Calculated properties

[DD-r2SCANH] MgAlF₅ in No. 71: calculated VBM–CBM gap = 13.74 eV
[r2SCAN+rVV10] Sr₂ThP₂ in No. 166: mean atomic volume = 33.1 Å^3/atom